Calculated properties

| formula | case | theory | remark | unrelaxed-ion elastic constant C33 [GPa] |
|---|---|---|---|---|
| polar orthorhombic (Pca21) Hf0.5Zr0.5O2 with Y on 6.25% of the cation sites, Ge on 3.12% of the cation sites and compensating vacancies on 1.56% of the O sites | stress-free, one quasi-random Zr15Hf14Y2GeO63 cell, single domain, axis 1 the long one and 3 along the polarization as counted from fluorite | r²SCAN+rVV10 | - | 437 |
| polar o-Hf₀.₅Zr₀.₅O₂ co-doped with cation-site V (6.25%) and anion-site N (3.12%) | σ = 0, Hf₁₅Zr₁₅V₂O₆₂N₂ SQS (one configuration), monodomain, direction 1 = longest axis, direction 3 = +P defined from the fluorite structure | r²SCAN+rVV10 | - | 438 |
| polar orthorhombic (Pca21) HfO2 with La on 12.5% of the cation sites, Ti on 6.25% of the cation sites and compensating vacancies on 3.12% of the O sites | stress-free, one quasi-random Hf26La4Ti2O62 cell, single domain, axis 1 the long one and 3 along the polarization as counted from fluorite | r²SCAN+rVV10 | the polar phase is strongly distorted | 423 |
| strontium-doped HfO₂ in the polar Pca2_1 phase, Sr on 3.12% of cation sites with compensating V_O on 1.56% of O sites | one Hf₃₁SrO₆₃ quasi-random supercell as a single-domain (001) film, equibiaxial strain of -3%, Voigt axes set with 1 on the long axis and 3 on the polarization vector counted from the fluorite structure | r²SCAN+rVV10 | - | 465 |
| polar orthorhombic (Pca21) ZrO2 with Lu on 12.5% of the cation sites and compensating vacancies on 3.12% of the O sites | stress-free, one quasi-random Zr28Lu4O62 cell, single domain, axis 1 the long one and 3 along the polarization as counted from fluorite | r²SCAN+rVV10 | - | 419 |
| Ce-substituted Pca2₁ HfO₂, 37.5% of cation sites | σ = 0, Hf₂₀Ce₁₂O₆₄ SQS (one configuration), monodomain, direction 1 = longest axis, direction 3 = +P defined from the fluorite structure | r²SCAN+rVV10 | the polar phase is strongly distorted | 416 |
| gadolinium-doped ZrO₂ in the polar Pca2_1 phase, Gd on 6.25% of cation sites with compensating V_O on 1.56% of O sites | one Zr₃₀Gd₂O₆₃ quasi-random supercell as a single-domain (111) film, equibiaxial strain of -1%, Voigt axes set with 1 on the long axis and 3 on the polarization vector counted from the fluorite structure | r²SCAN+rVV10 | - | 431 |
| yttrium-doped ZrO₂ in the polar Pca2_1 phase, Y on 12.5% of cation sites with compensating V_O on 3.12% of O sites | one Zr₂₈Y₄O₆₂ quasi-random supercell as a single-domain (111) film, equibiaxial strain of +2%, Voigt axes set with 1 on the long axis and 3 on the polarization vector counted from the fluorite structure | r²SCAN+rVV10 | the polar phase is strongly distorted; a more distorted form of the stress-free polar phase is lower | 402 |